amorphous oxide with a metal composition of In:Ga:Zn = 4:1:1, In atom (with a share of the trapped electrons; neighbours O at 2.14, 2.15, 2.19 and 2.23 Å; nearest metal In at 2.87 Å; 2.23 Å from the defect) at an O vacancy (charge 0; the missing O was bonded to 3 In and 1 Zn; nearest metals In at 1.9 Å, In at 2.2 Å, Zn at 2.5 Å, In at 2.6 Å and Ga at 3.2 Å) by LAK ΔSCF on r2SCAN geometries (remark: not checked against measurements; a learned potential made the glass) -> core-level In 3d binding-energy shift (relative to its element's mean in the defect-free film) -0.44 eV
Al2O3 on the cation-terminated (001) face of In0.5Ga0.5As, In atom (bonded to 2 O at 2.15 to 2.21 Å and 2 As at 2.58 to 2.61 Å; 3.1 Å from the defect's centre; 0.6 Å into the In0.5Ga0.5As from the interface) at an O vacancy (charge +2; at the interface) in a stack by HSE06 ΔSCF (remark: atoms' shifts narrowly missed their lab check; one small model of the interface; the alloy is an ordered stand-in) -> core-level In 3d binding-energy shift (relative to the same atom without the defect) 0.73 eV
amorphous oxide with a metal composition of In:Ga:Zn = 1:3:2, metal with a share of the trapped electrons at interstitial H (charge -1; with two electrons trapped on metals) by r2SCAN ΔSCF (remark: not checked against measurements; a learned potential made the glass; without the cell's charged background, about 0.2 eV higher per unit of positive charge; some sites may ionize in a larger cell; some sites include a lasting rearrangement of the glass; most sites are probably less stable than at charge +1) -> core-level In 3d binding-energy shift (relative to its element's mean in the defect-free film, mean over 27 sites where that is In) -0.44 eV, core-level In 3d binding-energy shift (relative to its element's mean in the defect-free film, lowest of 27 sites where that is In) -0.90 eV, core-level In 3d binding-energy shift (relative to its element's mean in the defect-free film, highest of 27 sites where that is In) 0.10 eV, core-level In 3d binding-energy shift (relative to its element's mean in the defect-free film, mean over the 7 sites where it's bonded to 3 O) -0.52 eV, core-level In 3d binding-energy shift (relative to its element's mean in the defect-free film, mean over the 13 sites where it's bonded to 4 O) -0.41 eV, core-level In 3d binding-energy shift (relative to its element's mean in the defect-free film, mean over the 6 sites where it's bonded to 5 O) -0.42 eV
amorphous In-Ga-Zn oxide (In:Ga:Zn = 3:1:1), In atom (with a share of the trapped electrons; neighbours O at 2.16, 2.17, 2.28 and 2.33 Å; nearest metal In at 2.86 Å; 1.6 Å from the defect) at an O vacancy with one H 2.8 Å away (charge -1; as H on metal; the missing O was bonded to 3 In; the metals nearest to the vacant site are In at 1.6 Å, In at 1.8 Å, In at 2.3 Å, In at 3.2 Å and Ga at 3.6 Å) by HSE06 ΔSCF on r2SCAN geometries (remark: not checked against measurements; a learned potential made the glass; it may ionize in a larger cell; metals trap two of the electrons, and in HSE06 such forms are almost never as stable as charge +1; without the cell's charged background, about 0.2 eV higher per unit of positive charge) -> core-level In 3d binding-energy shift (relative to its element's mean in the defect-free film) -0.27 eV